According to DFT (r2SCAN), substitutional Y on the Ta site in amorphous Ru37Ta37N26 (mean over sites) (remark: a learned potential made the glass) has a QTAIM charge of Y of 1.77 e, a QTAIM atomic volume of Y of 13.3 Å3, a magnetic moment on Y of 0 Bohr magnetons and a dNN of Y of 2.24 Å.
At the DFT (r2SCAN) level, Zr on Y's site next to interstitial H in cubic Y2O3 (space group Ia-3) (charge 0, on the Y site with 6 O at 2.28 Å, atom: Y with 6 O at 2.23 to 2.43 Å and 1 H at 2.28 Å, 2.3 Å from the defect) shows a ground-state q_Bader(Y) of 2.19 e and a Bader charge difference Δq of Y (defective minus pristine crystal) of -0.01 e.
According to DFT (r2SCAN), Y_i in amorphous Ti38B25N37 (relaxed from the largest voids, mean over sites) (remark: a learned potential made the glass) has a Bader charge of Y at its equilibrium site of 1.87 e, a Bader volume of Y at its equilibrium site of 13.3 Å3, a magnetic moment of Y at rest (not at a saddle point) of 0 Bohr magnetons and a d_min(Y–X) at rest, X = any neighbouring atom of 2.24 Å.
According to DFT (r2SCAN), interstitial Y in a-SiCN:H with 21 at.% H (charge 0, mean over cells' lowest sites) (remark: the glass is a bond-switching model; the guest binds to a flaw of the glass in some cells) has a QTAIM charge of Y of 1.94 e and a net magnetic moment (spin) of 1 Bohr magnetons.
According to DFT (r2SCAN), Y_i in amorphous Ni55W45 (relaxed from the largest voids, mean over sites) (remark: a learned potential made the glass) has an Y Bader charge in the transition state for the lowest-barrier migration hop of 1.50 e, a QTAIM atomic volume of Y at the saddle point of the hop with the smallest migration barrier of 13.1 Å3, a magnetic moment of Y at the easiest hop's saddle of 0 Bohr magnetons and a distance from Y to its nearest atom at the easiest hop's saddle of 2.52 Å.
At the DFT (r2SCAN) level, the Y_Rh defect in elemental rhodium (space group Fm-3m, cubic) shows a q_Bader(Y) of 1.58 e, a magnetic moment on the Y atom of 0 Bohr magnetons, a trace of the relaxation volume tensor of 9.6 Å3 and a nearest Y–Rh separation of 2.76 Å.
At the DFT (r2SCAN) level, the Y_Ta defect in elemental tantalum (space group Im-3m, cubic) shows a q_Bader(Y) of 1.18 e, a magnetic moment on the Y atom of 0 Bohr magnetons, a trace of the relaxation volume tensor of 8.7 Å3 and a nearest Y–Ta separation of 2.98 Å.
According to DFT (r2SCAN), an extra Y atom in organosilicate glass (SiCOH) with one methyl group to three Si (charge +2, mean over cells' lowest sites) (remark: the glass is a bond-switching model) has a QTAIM charge of Y of 2.11 e and a net magnetic moment (spin) of 1 Bohr magnetons.